BEEF-vdW against the same mixture relaxed again run on Ti3Nb2Sb (space group P-3c1), compare: mixture finished: BEEF-vdW decomposition energy ΔEd (compound minus competing-phase mixture) = -9 meV/atom
r²SCAN+rVV10 run on BaAgCuSiSe4 (space group I-4) finished: volume = 24.6 Å3/atom
r2SCAN meta-GGA run on ZrTiCr2Ge2(10-12) surface (space group P-62m) finished: specific surface energy = 1.97 J m-2
r²SCAN+rVV10 run on Fe2SBr2 (space group C2) finished: density = 4.09 g/cm^3, energy relative to the most stable decomposition products = 31 meV/atom, cohesive energy per atom = 3.78 eV atom⁻¹